Calculated properties

HSEsol gives Cd8Zn23InNTe31 (P1, triclinic) a density of 5.85 g/cm³ and an energy above competing phases of 29 meV/atom.
r2SCAN gives KDyP2O7·2H2O (P21/c, monoclinic) a density of 3.29 g/cm³ and an energy above competing phases of 36 meV/atom.
r2SCAN predicts that Ti9Ta3Sn6C8 (Pm) has a density of 7.91 g/cm³, an energy above competing phases of 8 meV/atom, a cohesive energy of 6.39 eV/atom and a states at Fermi level of 0.38 per eV per atom.
PBEsol predicts that Ti3C (R-3m, rhombohedral) has a density of 4.64 g/cm³, an energy above competing phases of 26 meV/atom and a states at Fermi level of 0.63 per eV per atom.
r2SCAN+rVV10 predicts that FrPaS3 (Pm-3m, cubic) has a density of 6.19 g/cm³ and an energy above competing phases of -71 meV/atom.
r2SCAN predicts that LiCuP2N4 (C2221, orthorhombic) has a density of 4.05 g/cm³, an energy above competing phases of 64 meV/atom and a cohesive energy of 4.49 eV/atom.
r2SCAN predicts that chalcopyrite CuInSe2 (I-42d) has a density of 5.68 g/cm³, an energy above competing phases of -35 meV/atom and a cohesive energy of 3.40 eV/atom. When it is measured, the density is 5.75 g/cm³ and the cohesive energy is 3.239 eV per atom (heat of atomization).
r2SCAN+rVV10 gives Ir4Si3As2Te3 (C2, monoclinic) a density of 10.17 g/cm³, an energy above competing phases of 40 meV/atom and a cohesive energy of 5.39 eV/atom.